Calculated properties

SnSiO4 (Cmmm), (010) surface, 12.8 Å film by HSE06@PBE -> calculated electronic band gap 3.4 eV